Computed values

crystal, space group, method, remark, magnetic moment [μB/atom]
LiRhSe2, R-3m, r²SCAN, -, 0.00
Ba2 O6 Pa1 Y1, "Fm-3m, No. 225", r²SCAN, -, 0.00
thortveitite-type Mg2As2O7, "C2/m, No. 12", r²SCAN+rVV10, -, 0.00
CrB-type VB, -, r²SCAN, -, 0.00
TmTl9, P4/mmm, r²SCAN, 4f moments left out; the magnetic order is undecided, 0.03
Ca1 Mg1 Sb1, "I4/mmm, No. 139", r²SCAN+rVV10, -, 0.00
Ge1 N6 Te1 Th2, "R-3, No. 148", r²SCAN, -, 0.00
Rb10Cu7Hg5Te20, P-4m2, r²SCAN, -, 0.00
HgSbS3, P-1, r²SCAN+rVV10, -, 0.00
Cl2 Nb1 O1, "Fddd, No. 70", r²SCAN+rVV10, -, 0.00
Ag1 I1 O3, "Pbca, No. 61", r²SCAN+D4, -, 0.00
Mo1 S4 Ta1, "R3m, No. 160", r²SCAN+rVV10, -, 0.10
As1 Br6 Cs2 Na1, "Fm-3m, No. 225", r²SCAN+rVV10, -, 0.00
Ni2 Sn1 Zr2, "P4/mbm, No. 127", r²SCAN, -, 0.00
P1 Ru1 Sc1, "Pnma, No. 62", r²SCAN+rVV10, -, 0.00
In1 N1 Zr3, "Cmcm, No. 63", GGA-PBEsol, -, 0.00
Ge4 Ir3 La2, "Cmcm, No. 63", r²SCAN, -, 0.00
Ba1 K2, "P6_3/mmc, No. 194", r²SCAN, -, 0.14
fluorite-type HgF2, -, optB86b-vdW, -, 0.00
Na2 O3 Ti1, "P-1, No. 2", HSE, -, 0.00
antiperovskite Co3PdN, -, r²SCAN, -, 1.13
HfZnPN, R-3m, GGA-PBEsol, -, 0.00
Cs1 I3 Sr1, "R-3c, No. 167", r²SCAN+rVV10, -, 0.00
Zn3Se2Br2, P-4m2, r²SCAN+rVV10, -, 0.00
antiperovskite Nd3PbN, "Pm-3m, No. 221", r²SCAN+rVV10, 4f moments left out, 0.00
LiNbO3-type LiTaO3, -, PBE0, -, 0.00
Cs2Rb3AgSb2, R3m, r²SCAN+rVV10, -, 0.00
Ag1 Cl5 Ga1, "I-4, No. 82", r²SCAN+rVV10, -, 0.00
C2 Co1 Na1 O6, "R-3, No. 148", r²SCAN, -, 0.00
Au1 Pd3 Se6 Tl2, "P-3m1, No. 164", r²SCAN+rVV10, -, 0.00
O9 Po3 Y2, "C2, No. 5", r²SCAN, -, 0.00
In1 Pb2 Rh3, "P6_3/mmc, No. 194", r²SCAN+rVV10, -, 0.00